DFT results

At the r²SCAN level, a phosphorus-for-tellurium substitution in zincblende CdTe (F-43m, #216) (charge -1) (remark: such values missed their lab check, which had only other elements) shows an initial-state Cd 3d binding-energy shift from the perfect crystal (mean over 4 atoms 2.5 Å from the defect's centre) of -0.54 eV and an initial-state Te 3d binding-energy shift from the perfect crystal (mean over 12 atoms 4.6 Å from the defect's centre) of -0.30 eV.